Calculated properties

Formula & Theory & Remark & Electron barrier [eV] & Hole barrier [eV] \\
\hline
Cr₃Si contact on Si(111), with Ir segregated at the interface & r2SCAN with HSE06 band edges & this method failed its lab check & 0.73 & 0.39 \\
Gd on O-terminated diamond(111) & r2SCAN with HSE06 band edges & this method failed its lab check; 4f levels left out & 4.29 & 1.01 \\